Within PET-OMat-S+D3(BJ) (machine-learned potential), ZrSnN2Cl2 in C2/m, #12 is found to have a compression modulus of 48 GPa.

Within r2SCAN, a neutral lanthanum-on-aluminum antisite (3-fold site) in La3Al3N2O6 in Cm, #8 (supercell size: 28 atoms) is found to have a calculated largest Eg near the Fermi energy of 2.983 eV and a calculated E_gap (HOMO-LUMO) of 2.983 eV.

Within LDA, zinc blende SiGe in F-43m, #216 is found to have an elastic-constant Debye temperature TD of 470.5 K.

TiNiSi2 in Pmmm, #47 was studied in AM05, where its DOS within ~0.4 eV of EF equals 0.508 states/eV per atom.

The (001) surface plane of zirconium ruthenium phosphide in Pnma, #62 (14.6 Å thick film) was studied in PBEsol, where its DOS within ~0.2 eV of EF equals 0.756 states/eV per atom.

The (010) surface of ZrTiSi2 in Pmc21 (10.3 Å film) was studied in LDA (remark: doubtful: it includes the strain energy of another functional's geometry), where its specific surface energy equals 2.7 J/m².

Within PBEsol, a bismuth-for-sulfur substitution (next to 3 Mo) in MoHfS4 in P-6m2, #187 (x_Bi = 25%) is found to have a DOS within ~0.4 eV of EF of 0.556 states/eV per atom.

A sheet of Si3H (with F for the outermost H) was studied in HSE06, where its calculated band-gap energy equals 1.6 eV.